DFT results

Q: What does HSE06 give for the (011) surface of BaGeO3 (space group P212121) (ending in BaO over O, from the bulk band edges)?
A: The IP is 6.3 eV.

Q: What does HSE06 give for the (01-12) surface of Ba4ZrO6 (space group R-3c) (ending in half a plane of Ba over O, from the bulk band edges)?
A: The IP is 3.7 eV.

Q: What does HSE06 give for the (11-1) fergusonite lutetium niobate surface (O-terminated, with Lu beneath, from the bulk band edges)?
A: The IP is 6.8 eV.

Task: estimate the r²SCAN+U result for the (103) Ruddlesden-Popper Sr3Fe2O6 surface (space group I4/mmm) (terminated by 2 O, with Fe and Sr beneath, from the bulk band edges).
Answer: IP 4.8 eV

Task: estimate the r²SCAN result for the (01-12) Sr2YSbO6 surface (space group R-3) (terminated by 2 O, with YSb beneath, from the bulk band edges).
Answer: IP 5.7 eV

Q: What does HSE06 give for the (110) indium telluride chloride surface (space group P21/c) (Cl-terminated, with TeCl beneath, from the bulk band edges)?
A: The IP is 7.0 eV.

Q: What does r²SCAN+rVV10 give for the (01-18) ordered Mg0.5Hg0.5Se surface (space group R3m) (terminated by HgSe (out of MgHgSe2), with MgHgSe2 beneath, from the bulk band edges)?
A: The IP is 6.0 eV.

Q: What does HSE06 give for the (10-11) La2MgRuO6 surface (space group R-3) (O-terminated, with LaO, O and Ru beneath, from the bulk band edges)?
A: The IP is 4.0 eV.

Task: estimate the r²SCAN+rVV10 result for the (11-20) CH3O3PPb surface (space group R-3) (H-terminated, with a half-occupied layer of H and C beneath, from the bulk band edges).
Answer: IP 6.3 eV

Q: What does r²SCAN+rVV10 give for the (001) chalcopyrite copper gallium telluride surface (terminated by a half-occupied layer of Te, with CuGa beneath, from the bulk band edges)?
A: The IP is 4.5 eV.

Task: estimate the HSE06 result for the (210) BaAl2Te4 surface (space group P4/nbm) (terminated by BaTe (out of BaAl2Te2), with Te, Al2Te (out of BaAl2Te2) and Te beneath, from the bulk band edges).
Answer: IP 4.7 eV

Q: What does r²SCAN give for the (100) surface of Ba4Hf3TiO12 (space group Amm2) (ending in TiO2 over BaO, from the bulk band edges)?
A: The IP is 6.5 eV.

Q: What does r²SCAN+rVV10 give for the (021) Nb2PS10 surface (space group P21212) (P-terminated, with S, S and 8 S beneath, from the bulk band edges)?
A: The IP is 5.6 eV.

Task: estimate the r²SCAN result for the (001) surface plane of Zn2MoO4(SeO3) (space group P21) (ZnO-terminated, with O beneath, from the bulk band edges).
Answer: IP 7.9 eV

Q: What does r²SCAN+U give for the (110) SrMoSiO5 surface (space group C2/c) (SiO-terminated, with O beneath, from the bulk band edges)?
A: The IP is 6.6 eV.

Task: estimate the r²SCAN+U result for the (20-1) K2Co(HPO3)2·2H2O surface (space group C2/m) (K-terminated, with O beneath, from the bulk band edges).
Answer: IP 3.9 eV